DFT results

Calculations on the etch step F2(g) → F (on a further Ge) + F (on its neighbour Si and the site's own Ge), with the surface's Si-Ge (the named bond) parted (the first reaction of F2 near the Ge-Si back bond of (*Si)2(*SiF)GeF) on F-terminated Si₀.₅Ge₀.₅(100)-(2×1) surface with one F per dimer atom (near the site: one Si atom starts bonded to Si at 2.35, Ge at 2.39, Ge at 2.40, Ge at 2.40 Å, 1.22 nm² cell) with r2SCAN+rVV10 (remark: one random arrangement of the alloy) yield a F-F distance at the transition state (a bond that the reaction breaks) of 1.44 Å and a lower bound on the transition state's imaginary frequency of 137 cm-1.